Compound, Symmetry, Case, Functional, Work function [eV]
ZrIrCu, Cmcm, "(100) surface, 6.3 Å film", r2SCAN, 4.4
TiWNi₂Si₂, P2₁/m, "(010) surface plane, film thickness 9.0 Å", PBEsol, 4.7
BaMg₂Au, Cmcm, "(001) surface plane, film thickness 16.8 Å", BEEF-vdW, 3.4
U₂Rh₂In, P4/mbm, "(100) surface plane, film thickness 3.8 Å", BEEF-vdW, 3.6